{"compound": "CdI2-type HfS₂", "method": "LDA", "effective mass of electrons [m_e]": 0.51}
{"compound": "GeN₄Si₂", "space_group": "Pm", "system": "uniaxial [001] strain of -0.8%", "method": "PBEsol", "effective mass of electrons [m_e]": 0.42}
{"compound": "NbO₄Y", "space_group": "P-4m2", "system": "under 4 GPa", "method": "PBEsol", "remark": "doubtful", "effective mass of electrons [m_e]": 0.59}
{"compound": "GeSi₅", "space_group": "P3m1", "system": "uniaxial [0001] strain of +2%", "method": "PBE", "effective mass of electrons [m_e]": 0.27}
{"compound": "ordered Si₂.₅Ge₀.₅N₄", "space_group": "Cc", "system": "+4.5% [001]/[010] shear strain", "method": "AM05", "effective mass of electrons [m_e]": 0.53}
{"compound": "HfSiC2", "space_group": "R3m", "method": "mBJ", "effective mass of electrons [m_e]": 0.75}
{"compound": "Al₃As₅Ga₃P", "space_group": "P3m1", "system": "constrained to the In₃Al₃PAs₅ lattice", "method": "PBE+D3", "effective mass of electrons [m_e]": 0.04}
{"compound": "ordered Li₀.₈Na₀.₂F", "space_group": "I4/mmm", "system": "+2.25% [001]/[100] shear strain", "method": "PBE+D4", "effective mass of electrons [m_e]": 0.84}
{"compound": "ordered W₀.₅Mo₀.₅SeTe", "space_group": "P-6m2", "system": "uniaxial [1-100] strain of +1.5%", "method": "LAK", "effective mass of electrons [m_e]": 0.46}
{"compound": "ordered MoSe₀.₇₅S₁.₂₅", "space_group": "Cm", "system": "under biaxial strain of -2.4% in the (100) plane", "method": "LDA", "remark": "doubtful", "effective mass of electrons [m_e]": 0.52}
{"compound": "AlN₃Sc₂", "space_group": "Immm", "system": "(001)-plane biaxial strain: +3%, cell clamped out of plane", "method": "r²SCAN", "remark": "doubtful", "effective mass of electrons [m_e]": 0.36}
{"compound": "NaCl-type CsF", "method": "PW91", "effective mass of electrons [m_e]": 0.41}
{"compound": "HfO₉Pb₃Ti₂", "space_group": "Cmm2", "method": "PBEsol", "remark": "doubtful", "effective mass of electrons [m_e]": 0.92}
{"compound": "Ce₂HfO₆", "space_group": "Immm", "method": "PBEsol", "remark": "doubtful", "effective mass of electrons [m_e]": 4.87}
{"compound": "ordered Zn₀.₅Hg₀.₅S₀.₅Se₀.₅", "space_group": "P3m1", "system": "under 0.5 GPa", "method": "PBE", "remark": "doubtful: the gap is so narrow that the bands may be inverted", "effective mass of electrons [m_e]": 0.03}
{"compound": "Si₅Sn", "space_group": "P3m1", "method": "r²SCAN", "remark": "doubtful: the gap is so narrow that the bands may be inverted", "effective mass of electrons [m_e]": 0.28}